| Formula | System | Functional | Remark | Oxygen 1s core-level binding energy minus its mean value in the film without defects [eV] |
|---|---|---|---|---|
| low-density non-crystalline InGaZnO4 (mass density 5.53 g/cm³) | O atom (neighbours Ga at 1.82 Å (which has 4 O), Zn at 2.04 Å (5 O), In at 2.20 Å (5 O), Zn at 2.23 Å (3 O); 2.74 Å from the defect) at interstitial H (charge -1; as H on metal; nearest metals Zn at 1.6 Å, Zn at 2.0 Å, Zn at 2.6 Å, Ga at 3.1 Å and Ga at 3.2 Å) | r2SCAN ΔSCF | not checked against measurements; a learned potential made the glass; usually not the lowest form at this charge; without the cell's charged background, about 0.2 eV higher per unit of positive charge | -0.52 |